Calculated properties

Calculations on La2Ni4GaSb3 in #115 with r²SCAN yield an electrons per atom (filled shells, Sb 5p) of 3.5 and a band centre from the Fermi level (filled shells, Sb 5p) of -3.68 eV.